DFT results

crystal & space group & case & method & remark & result \\
\hline
TaNb$_{5}$N$_{6}$ (tantalum niobium nitride) & C2/m, #12 & - & MACE-MPA-0 (machine-learned potential) & without LO-TO splitting & highest zone-center phonon frequency 512 cm⁻¹ \\
VS$_{2}$ (vanadium sulfide) & - & 2D sheet & GGA-PBE & - & mean distance to the nearest neighbour 2.360 Å; height between the outermost atoms 2.942 Å; mean distance from the S site to its 3 nearest neighbours 2.360 Å \\
MgZn5O6 & R3 & +3% biaxial strain in the (10-10) plane, other dimensions held & MACE-MPA-0+D3(BJ) (machine-learned potential) & - & energy relative to the unstrained cell 19.03 meV/atom; mean in-plane stress, positive in tension 7.824 GPa \\
AuBr (gold bromide) & - & 2D sheet, in-plane uniaxial ε = +1.5%, ⊥ shortest lattice translation & HSEsol & - & ionization potential 6.05 eV \\
Fe$_{2}$Pt$_{3}$Pd$_{3}$ intermetallic & P4mm, #99 & - & r²SCAN & - & density of states within about 0.2 eV of the Fermi level 0.675 states/eV per atom; spin polarisation near the Fermi level -39.58 %; largest spin moment on one atom 3.500 μB \\
NiCsGeO$_{4}$ & P6$_{3}$, #173 & - & r²SCAN & - & largest spin moment on one atom 1.970 μB \\
ordered Ge$_{0.25}$Si$_{0.75}$O$_{2}$ & C2, #5 & -1.2% (001) biaxial strain & SCAN & - & volume 13.8 Å³ per atom \\
YGaN$_{2}$ (yttrium gallium nitride) & P-4m2, #115 & - & GGA-PBE & - & volume 15.0 Å³ per atom \\